First-principles data

corundum (aluminum(III) oxide), Ag interstitial, charge +2, spin 1/2, about Ci symmetry, nucleus: Al with 6 O at 1.80 to 2.10 Å, 2.87 Å from the atom with the most spin, mean of 2 alike; HSE06; ²⁷Al quadrupolar coupling constant: -2.62 MHz; asymmetry parameter η: 0.83; net spin within the atom's Voronoi cell: -0.003 electrons; spin-up minus spin-down p occupation in the atom's PAW sphere: -0.001 electrons; d contribution to the site's PAW-sphere spin magnetisation: -0.001 electrons
w-aluminium nitride, complex formed by a B-on-Al substitution and a B-on-Al substitution, charge +1, spin 1/2, about C1 symmetry, nucleus: Al with 4 N at 1.88 to 1.93 Å, 4.29 Å from the atom with the most spin; r2SCAN on HSE06 geometries; ²⁷Al quadrupolar coupling constant: 2.20 MHz; net spin within the atom's Voronoi cell: 0.012 electrons